| crystal | case | method | remark | molecular adsorption energy (negative if bound) [eV] |
|---|---|---|---|---|
| clean Co(0001) | H2O adsorbed on a full inhibitor layer of acetic acid (bound by AcOH → C2H3O2* + ½ H2; 6.8 per nm²), 1.47 nm² cell | optB88-vdW//r²SCAN+rVV10 | r2SCAN+rVV10 missed its lab check on layers' densities and losses | -0.60 |
| a-Si₃N₄ slab terminated by NH₂ (4.3 nm⁻²) and NH (4.3 nm⁻²) | HfCl4 adsorbed on a full inhibitor layer of pinacolborane (bound by HBpin + H* → BC6H12O2* + H2; 1.7 per nm²), 1.16 nm² cell | rev-vdW-DF2//r²SCAN+rVV10 | not checked against measurements; one patch of a glass that a learned potential made; the slab has a lower form | -1.31 |
| wurtzite CoO(0001) with 5.7 bridging OH per nm² (a model of cobalt's native oxide), carrying the product of Ru(tmm)(CO)3 → C7H5O3Ru* + H* (by C-H scission, and then H2O leaves to the gas, taking the surface's OH with it) | H2 adsorbed, 1.40 nm² cell | r²SCAN+rVV10 | not checked against measurements; the precursor's own reaction is doubtful | -0.29 |
| clean Cu(111) | bis(ethylcyclopentadienyl)ruthenium adsorbed on a full inhibitor layer of butylsilane (bound by SiH3(nBu) → SiC4H11* + ½ H2; 6.1 per nm²), 1.48 nm² cell | optB88-vdW//r²SCAN+rVV10 | not checked against measurements | -0.69 |